Simulation summary

crystal, symmetry, system, functional, calculated band gap [eV], experimental value
hcp Ni, P63/mmc, +1.6% uniaxial strain along [1-100], LDA, 0.00, "unstrained Ni (Fm-3m): band gap 0 eV (a metal, no gap)"